LaScNiO4 in I4mm, no. 107; PBE; density of states within about 0.2 eV of the Fermi level: 0.271 states/eV per atom; spin polarisation near the Fermi level: -56.12 %; largest spin moment on one atom: 0.456 μB